First-principles data

With DD-r2SCAN, we obtain for C<sub>Si</sub> in low quartz (SiO<sub>2</sub>) (overall spin moment 1 μB when the defect charge is +1, 0 μB when it is 0) (remark: such values missed their lab check) a vertical emission energy for recombination of a conduction band electron with the defect in charge state +1 of 4.83 eV, a Franck-Condon photoionization energy for electron release from charge 0 of 10.46 eV, an E<sub>em</sub> for hole capture at q = 0 (vertical, if radiative) of 0.12 eV and a vertical photoionization energy for hole emission from charge state +1 of 5.75 eV. Calculations on a Zn atom (bonded to 5 O at 1.94 to 2.18 Å) in amorphous InGaZnO4 of low density (4.75 g/cm³) (defect-free, quenched sample 3) with LAK on r2SCAN geometries (remark: such values missed their lab check; a learned potential made the glass; the sign means little, as η is near 1) yield a ⁶⁷Zn quadrupole coupling constant (C_Q) of 9.0 MHz.